Calculated properties

Calculations on V_{Te} in orthorhombic SrTeSe3 in No. 62 with hybrid DFT (HSE06) yield a transition level above valence band (+2/0) of 0.13 eV and a transition level below conduction band (+2/0) of 0.21 eV. Calculations on tetragonal SrPd2GeSb in No. 129 with DFT (r2SCAN) yield an elastic constant (C44) of 19.5 GPa. Calculations on triclinic ordered Na0.5Li0.5InCl2 in No. 1 with r2SCAN+rVV10 shifted to the HSE06 gap yield a direct absorption at 589 nm of 3.7 per μm. With r2SCAN + SOC, we obtain for holes in BiInS2 in C2/c (remark: The undoped crystal's own electrons and holes change the coefficient by 10 μV/K or more up to 10²¹ per cm³ at 300 K, up to 10²¹ at 600 K and up to 10²¹ at 900 K, and the second set's often at heavier doping and lower temperature too. Those values, of which some even have their sign reversed, hang on the overlap, and on giving electrons and holes the same relaxation time. r2SCAN can close a real gap. HSE06 gives these bands no gap) a Seebeck coefficient at 300 K (doping 1e+18 per cm³) of -1 μV/K, a Seebeck coefficient at 300 K (doping 1e+19 per cm³) of -1 μV/K and a Seebeck coefficient at 300 K (doping 1e+21 per cm³) of -3 μV/K. Calculations on positive charge carriers (holes) in trigonal CaMg5Bi4 in No. 164 with HSE06 + SOC yield a highest power factor over relaxation time (600 K) of 7.1 ×10¹⁰ W/(m K² s) and a highest power factor over relaxation time (900 K) of 13 ×10¹⁰ W/(m K² s). With r2SCAN+rVV10, we obtain for rhombohedral TaSe2 in No. 166 a daylight through a 10 nm film of 62 %. With G0W0 from r2SCAN, plus r2SCAN's shift by spin-orbit coupling, we obtain for tetragonal Ru2Ge3 (at the r²SCAN equilibrium geometry) a calculated least direct gap of 0.62 eV. As measured, it has a band gap of 0.34 eV (high-temperature, thermal gap). With r2SCAN with HSE06 band edges, we obtain for Fe_{Ta} in tetragonal AlTaO4 in No. 109 a transition level below conduction band (-2/-3) of 0.12 eV.